DFT results

crystal, symmetry, case, functional, remark, result
beta-Si3N4, P63/m, "P on N's site, on the 6h site with 3 Si neighbours at a mean 1.74 Å", DD-RSH-CAM, -, zero phonon line (electron capture at charge +1) 5.37 eV; relaxation energy (electron capture at charge +1) 1.17 eV; mean phonon energy (electron capture at charge +1) 65 meV; lower bound on the Huang Rhys factor (electron capture at charge +1) 17.9; classical barrier to nonradiative capture (electron capture at charge +1) 3.77 eV; emission peak if radiative (electron capture at charge +1) 4.20 eV
rutile tin dioxide, -, Cu interstitial, DD-RSH-CAM, a lower state may be missing; the carriers may be the host's own; a charge may not be stable; this method missed its lab check on levels, zero phonon line (electron capture at charge +3) 3.71 eV; relaxation energy (electron capture at charge +3) 1.26 eV; mean phonon energy (electron capture at charge +3) 66 meV; lower bound on the Huang Rhys factor (electron capture at charge +3) 19.1; classical barrier to nonradiative capture (electron capture at charge +3) 1.20 eV; emission peak if radiative (electron capture at charge +3) 2.45 eV